First-principles data

the reaction SiF$_{3}$(NiPr$_{2}$)(g) → SiF$_{2}$(NiPr$_{2}$)(g) + F(g) was studied in ωB97M-V//ωB97X-D3(BJ) (remark: not checked against measurements), where its bond dissociation energy at 0 K equals 7.04 eV.
the gas-phase dissociation ZnCl(Me-amd) → Zn(Me-amd) + Cl (Me-amd: N,N'-dimethylacetamidinato) was studied in B2GP-PLYP-D3(BJ)//ωB97X-D3(BJ) (remark: not checked against measurements), where its bond dissociation energy at 0 K equals 4.62 eV.
Within CCSD(T)//ωB97X-D3(BJ), the gas-phase dissociation ReO2(NMe2) → ReO2 + NMe2 (remark: not checked against measurements; some of this molecule's thresholds have a large triples correction) is found to have a bond dissociation energy at 0 K of 4.54 eV.
Within B2GP-PLYP-D3(BJ)//ωB97X-D3(BJ), the gas-phase dissociation Ti(MeCp)Br3 → Ti(MeCp)Br2 + Br (remark: not checked against measurements) is found to have a bond dissociation energy at 0 K of 3.36 eV.
Within ωB97M-V//ωB97X-D3(BJ), the gas-phase dissociation Hguan → (CH3)2CHNHC(N(CH3)2)NC(CH3)2 + H (parent molecule: N,N'-diisopropyl-N'',N''-dimethylguanidine) (remark: not checked against measurements) is found to have a bond dissociation energy at 0 K of 3.76 eV.
the gas-phase dissociation OsF4 → OsF3 + F was studied in PBE0-D3(BJ)//ωB97X-D3(BJ) (remark: not checked against measurements; a ground state's spin is unsure), where its bond dissociation energy at 0 K equals 4.30 eV.
Within B2GP-PLYP-D3(BJ)//ωB97X-D3(BJ), the gas-phase dissociation ZnCl(OtBu) → ZnCl + OtBu (remark: not checked against measurements) is found to have a bond dissociation energy at 0 K of 3.70 eV.
Within ωB97M-V//ωB97X-D3(BJ), the reaction TeOCl(g) → TeO(g) + Cl(g) (remark: not checked against measurements) is found to have a bond dissociation energy at 0 K of 2.55 eV.
Within B2GP-PLYP-D3(BJ)//ωB97X-D3(BJ), the C + OH dissociation channel of the isolated C(OH) molecule (remark: not checked against measurements) is found to have a bond dissociation energy at 0 K of 5.44 eV.
the reaction SeO$_{2}$(OH)$_{2}$(g) → SeO(OH)$_{2}$(g) + O(g) was studied in CCSD(T)//ωB97X-D3(BJ) (remark: not checked against measurements), where its bond dissociation energy at 0 K equals 2.58 eV.
Within B2GP-PLYP-D3(BJ)//ωB97X-D3(BJ), the reaction AlH(NH$_{2}$)$_{2}$(g) → Al(NH$_{2}$)$_{2}$(g) + H(g) (remark: not checked against measurements) is found to have a bond dissociation energy at 0 K of 3.64 eV.
Within r2SCAN-D4//ωB97X-D3(BJ), the gas-phase dissociation ZrCl3(StBu) → ZrCl2(StBu) + Cl (remark: not checked against measurements) is found to have a bond dissociation energy at 0 K of 5.08 eV.
the reaction BCl$_{2}$I(g) → BCl$_{2}$(g) + I(g) was studied in r2SCAN-D4//ωB97X-D3(BJ) (remark: not checked against measurements), where its bond dissociation energy at 0 K equals 3.29 eV.
Within ωB97M-V//ωB97X-D3(BJ), the gas-phase dissociation Mo(NtBu)H2 → Mo(NtBu)H + H (remark: not checked against measurements) is found to have a bond dissociation energy at 0 K of 2.84 eV.
Within ωB97M-V//ωB97X-D3(BJ), the reaction COF$_{2}$(g) → FCO(g) + F(g) (remark: not checked against measurements) is found to have a bond dissociation energy at 0 K of 5.25 eV.
Within ωB97M-V//ωB97X-D3(BJ), the gas-phase dissociation SnCl4(SMe2) → SnCl4 + Me2S (remark: not checked against measurements) is found to have a bond dissociation energy at 0 K of 0.48 eV.